According to r2SCAN meta-GGA, Sc2InGe2 (space group P4/mbm) has a bulk modulus B_0 of 79 GPa.
According to RPBE, the (10-10) surface of PdRhTe2 (space group P-3m1) has a ΔE_ads(OH) at the RPBE level of 1.01 eV.
According to r2SCAN+rVV10, Sc3Sb2Se (space group Immm) has a modulus of rigidity of 48 GPa and an E-modulus of 118 GPa.
According to r2SCAN+rVV10, interstitial H (H_i) in Sc4PbBi3 (space group Pm-3m) has an E_bind (single H interstitial) of -0.29 eV, a relaxation volume of one H interstitial of 3.8 Å3 and a total magnetic moment of the cell with one extra H atom relative to the pristine cell of 0.00 μB.
At the r2SCAN+U+rVV10 level, NiW2O7 (space group P2/c) shows a cell volume per atom of 11 Å^3/atom.
At the r2SCAN meta-GGA level, TcCu49Ge6 (space group Pmm2) shows a bulk modulus B_0 of 157 GPa.
According to r2SCAN+rVV10, CeThO4 (space group P-3m1) has a theoretical energy band gap of 1.7 eV.
According to HSE06 hybrid DFT, MgZnO2 (space group Fd-3m) has a net magnetic moment μ of 0.0 Bohr magnetons per atom.